the rhombohedral AgCoF₃(10-14) surface (R-3c) (top layer F, then AgCoF) was studied in r2SCAN+U, where its theoretical E_g,surf equals 2.03 eV.
Within HSE, the calcium ferrite-type strontium scandate(101) surface (top layer O, then ScO, half a layer of O and SrO, from the bulk band edges) is found to have a CBM depth below vacuum of 2.19 eV.
the tetragonal YAgBi₂(101) surface (P4/nmm) (top layer Bi, then AgBi) was studied in r2SCAN+rVV10, where its Δz of surface Bi (positive away from the slab center) equals -0.04 Å.
A neutral vacancy on the antimony sublattice in cubic ordered In₀.₂₅Ga₀.₇₅Sb (P-43m) (Sb-rich) was studied in r2SCAN+rVV10, where its unrelaxed formation energy E_f equals 3.47 eV.
Within r²SCAN, the tetragonal BiCu₂O₄(211) surface (I4₁/a) (top layer Cu, then O, from the bulk band edges) is found to have a valence band maximum below the vacuum level of 5.43 eV.
Within r²SCAN, a random solid solution of LiNb₀.₃₇₅Ta₀.₆₂₅O₃ (R3c) is found to have a mixing enthalpy of 1.1 meV/atom, a symmetric Margules parameter W of 0.024 eV per shared site, a ρ_calc of 6.40 g/cm^3 and a unit-cell volume increase over the Vegard value of 0.0 %.
Within r2SCAN+rVV10 with HSE06 band edges, antisite scandium on the yttrium sublattice in monoclinic YSc₂In₃Se₆ (C2/m) (in the growth that favours it most) is found to have an energy of formation for net charge 0 with the electron chemical potential at the VBM of 0.00 eV.
Within r²SCAN, the orthorhombic YAgSe₂(011) surface (P2₁2₁2₁) (top layer Ag, then Se) is found to have an E_CBM − E_SS (lowest unoccupied surface state) of 0.18 eV and an isotropic surface stress f (tensile positive) of -0.3 N/m.
A neutral vacancy on the oxygen sublattice in wolframite-type gallium orthoniobate (site 4g at 0.27 0.39 0.42, O-rich) was studied in r²SCAN, where its ΔE_f equals 5.33 eV.
A random solid solution of Zn₀.₅Mg₁.₅PN₃ (Cmc2₁) was studied in HSE, where its bandgap calculated with spin–orbit coupling (SOC) equals 4.77 eV, its theoretical minimum direct band gap over the sampled k-points equals 5.72 eV and its theoretical band-gap bowing equals 0.51 eV.
Within r2SCAN with HSE06 band edges, Cd on Ag's site in AgCuCdSiS4 (I-4) (in the growth that favours it most) is found to have an energy of formation for net charge +1 with the electron chemical potential at the VBM of -0.59 eV, an energy of formation for net charge 0 with the electron chemical potential at the VBM of 1.49 eV and an energy of formation for net charge -1 with the electron chemical potential at the VBM of 4.16 eV.
O on N's site next to interstitial O in β-Si3N4 (P63/m) was studied in HSE, where its metastable trap level E_t − E_v (2−/3−) equals 4.67 eV and its metastable trap depth E_c − E_t (2−/3−) equals 1.10 eV.